Within r²SCAN, a (0 0 1) slab of Ag4P2S7 in C2/c (Ag termination above S, from the bulk band edges) is found to have a valence band maximum below the vacuum level of 6.0 eV.